We ran r2SCAN+D3(BJ)-ATM on CuRuNb [I4mm, tetragonal] and found that its density of states within about 0.2 eV of the Fermi energy is 0.618 states/eV per atom and its Fermi-surface average of v$_F$ is 2.104 10⁵ m/s.

We ran r2SCAN+rVV10 on the (110) surface of half-Heusler ZrNiGe [F-43m] (8.2 Å film) (remark: doubtful: the gap is so narrow that the bands may be crossed or inverted) and found that its calculated minimum direct energy gap is 0.293 eV.

We ran DFT-HSE06 on neutral antisite scandium on the germanium sublattice in In$_3$FeSc$_3$Ge$_2$ [P31m, trigonal] (27-atom supercell, elemental reference states) (remark: doubtful: it includes the strain energy of another functional's geometry) and found that its formation energy E$_f$ is 3.64 eV.

When the (110) face of VZr$_2$Te$_4$ [C2/m, monoclinic] (film 11.2 angstroms in thickness) is calculated with DFT-r2SCAN, the surface energy per unit area is 0.66 J m-2.

We ran mTASK on the (110) surface of Sr2Au2Bi [Cmmm] (13.5 Å film) and found that its density of states within about 0.2 eV of the Fermi energy is 0.242 states/eV per atom.

When Ga$_2$BAs$_2$Sb [Imm2, orthorhombic] is calculated with DFT-r2SCAN, the Hill-averaged shear modulus G$_H$ is 57.82 GPa, the VRH Young's modulus is 139.8 GPa, the Poisson's ratio (Hill) is 0.209, the longitudinal acoustic velocity (polycrystalline average) is 5.332 km s⁻¹, the transverse wave speed c$_T$ in a polycrystalline solid is 3.232 km s⁻¹ and the θ$_D$^el is 384.9 K.

We ran DFT-r2SCAN on NaLiTaNbTe4 [C2/m] and found that its directionally averaged hole effective mass (harmonic mean) is 0.844 m_e and its excess enthalpy over a mechanical mixture of P$\bar{3}$m1 NaLiNb$_2$Te$_4$ and P$\bar{3}$m1 NaLiTa$_2$Te$_4$ is -1.361 meV/atom.

When the (100) face of RuTi$_3$ [Immm, orthorhombic] (film 9.2 angstroms in thickness) is calculated with DFT-PBEsol, the workfunction is 3.60 eV.

We ran DFT-r2SCAN on Hf2PdH2 [I4/mmm] and found that its unit-cell edge length a is 3.208 Å, its c-axis lattice parameter is 12.12 Å, its crystal density is 12.39 g/cm³, its average nearest-neighbor distance ⟨d$_{NN}$⟩ is 2.225 Å and its shortest nearest-neighbor distance is 2.069 Å.

We ran SevenNet-0 (machine-learned potential) on Al$_3$Sc$_2$Si$_2$ [C2/m, monoclinic] and found that its Hill-averaged shear modulus G$_H$ is 28.43 GPa, its VRH Young's modulus is 76.92 GPa, its maximum zone-centre phonon frequency ω$_{max}$ of the modelled cell is 390.6 1/cm, its Poisson's ratio (Hill) is 0.353, its longitudinal acoustic velocity (polycrystalline average) is 6.345 km s⁻¹ and its transverse wave speed c$_T$ in a polycrystalline solid is 3.026 km s⁻¹.

We ran DFT (LDA) on FePdNi [P-6m2] and found that its density of states within about 0.4 eV of the Fermi energy is 0.874 states/eV per atom, its spin polarization near E$_F$ is -55.16 % and its highest spin magnetic moment among all atomic sites is 2.831 μB.

We ran DFT-HSE06 on a neutral Ar interstitial in RbCl2 [I4/mmm] (30-atom cell, Rb-rich) (remark: doubtful: it includes the strain energy of another functional's geometry) and found that its formation energy E$_f$ is 0.25 eV.

When a neutral Ti-on-Zn antisite (next to 1 Ti, 6 Zn and 7 Zr) in Zr5TiZn6 [Cmmm] (36-atom cell, from the pure elements) is calculated with DFT-PBEsol, the formation energy E$_f$ is 1.13 eV.

We ran DFT-r2SCAN on Fe substituting for Co in Sr3CoPtO6 [R-3c] (1 in 4) (remark: doubtful: the run may have ended in a false, metastable or unconverged electronic or spin state) and found that its mean dopant–neighbour distance over the 6 closest atoms is 2.122 Å.

We ran DFT-PBEsol on the (100) face of PbSr$_4$S$_5$ [I4/mmm, tetragonal] (film 4.2 angstroms in thickness) and found that its calculated minimum direct energy gap is 2.370 eV.

When rhenium at the zinc position in monoclinic zinc molybdate (1-in-4 replacement) is calculated with DFT-HSE06, the calculated largest energy gap near the Fermi level is 1.394 eV, the calculated ε(lowest unoccupied) − ε(highest occupied) is 1.036 eV and the total spin moment m$_s$ of the cell is 1 μB. Experimentally, undoped ZnMoO4 (wolframite, P2/c) has a band gap of 3.22 eV.

We ran SCAN+rVV10 on Ti4Co7Ge6 [Im-3m] and found that its density of states within about 0.4 eV of the Fermi energy is 0.733 states/eV per atom.

When Hf substituting for Ta (site 2 of 2) in Ta3Ti2VC6 [P-1] (1 in 6) is calculated with DFT-r2SCAN, the unit-cell edge length a is 3.111 Å, the unit-cell parameter b is 5.356 Å, the c-axis lattice parameter is 8.197 Å, the mean dopant–neighbour distance over the 6 closest atoms is 2.236 Å and the relative change in mean atomic volume is 0.919 %.

We ran PET-OMat-S (machine-learned potential) on an iodine-for-bromine substitution (IBr) (site 2 of 2) in tetragonal Cs₂TaSBr₅ [I4mm] (1 in 20) and found that its substitutional energy is 0.66 eV.

When PtCs$_2$SSe [Imm2, orthorhombic] is calculated with SevenNet-0 (machine-learned potential), the bulk modulus B is 30 GPa.

We ran TM on the (010) face of HfO$_2$ (hafnia) [C2/m, monoclinic] (film 11.8 angstroms in thickness) and found that its ionization potential (IP) is 6.50 eV.

When the (110) face of CuNiLaCa [Amm2, orthorhombic] (film 5.7 angstroms in thickness) is calculated with DFT-r2SCAN, the workfunction is 2.46 eV.

We ran DFT-PBEsol on Al$_4$Ni$_4$CoTi [Cm, monoclinic] and found that its cell volume per atom is 11.9 Å3/atom.

When sulfur at the nitrogen position (next to 3 Hf and 3 Sc) in Hf$_3$Sc$_5$N$_8$ [R$\bar{3}$m, rhombohedral] (1-in-16 replacement) is calculated with DFT-r2SCAN, the density of states within about 0.4 eV of the Fermi energy is 0.223 states/eV per atom.

We ran DFT-PBEsol on Ir$_3$CoTi$_2$ [R$\bar{3}$m, rhombohedral] and found that its density of states within about 0.4 eV of the Fermi energy is 1.295 states/eV per atom.

When the (11$\bar{2}$0) face of ScCsS$_2$ [P6$_3$/mmc, hexagonal] (film 5.7 angstroms in thickness) is calculated with DFT-r2SCAN, the ionization potential (IP) is 4.01 eV.

When the (100) face of SnGaAu$_4$Sb$_2$ [I4/mmm, tetragonal] (film 11.2 angstroms in thickness) is calculated with DFT-r2SCAN, the surface energy per unit area is 0.42 J m-2.

We ran DFT-HSE06 on the (100) surface of RhCo8 [I4/mmm] (7.5 Å film) and found that its density of states within about 0.2 eV of the Fermi energy is 0.281 states/eV per atom, its spin polarization near E$_F$ is -7.16 % and its highest spin magnetic moment among all atomic sites is 2.148 μB.

When Al$_2$Pd$_4$La [I4/mmm, tetragonal] is calculated with DFT-HSE06, the density of states within about 0.4 eV of the Fermi energy is 0.348 states/eV per atom.

When neutral antisite zirconium on the niobium sublattice in NbTiZrN$_3$ [C2/c, monoclinic] (36-atom supercell, elemental reference states) is calculated with PET-MAD-S 1.6 (machine-learned potential), the formation energy E$_f$ is -1.59 eV.

When gallium at the germanium position in a sheet of Ge$_2$PtSe$_2$Te$_2$ (1-in-10 replacement) is calculated with DFT-PBEsol (remark: doubtful), the total spin moment m$_s$ of the cell is 0.372 μB and the highest spin magnetic moment among all atomic sites is 0.021 μB.

We ran DFT-HSE06 on the (110) face of SnGe$_2$Te$_6$ [C2/c, monoclinic] (film 8.7 angstroms in thickness) and found that its calculated band gap is 0.00 eV.